DFT results

According to r2SCAN0, Mg2ZrTiO6 (space group C2/m) has a calculated smallest direct gap of 4.939 eV.
At the r²SCAN level, GaAl3As3Sb (space group Pmm2) shows a volume of 24.4 Å³ per atom.
According to BEEF-vdW, KRbSe (space group F-43m) has a lowest optical phonon at the zone centre (negative if imaginary) of 92.59 cm⁻¹.
At the r²SCAN level, TiAu4 (space group I4/m) shows a lattice constant a of 6.551 Å, a lattice constant c of 3.951 Å, a density of 16.36 g/cm³, a mean distance to the nearest neighbour of 2.805 Å and a mean distance from Ti to its 12 nearest neighbours of 2.866 Å. In the lab, it shows a = 6.485 Å (NiMo4 type).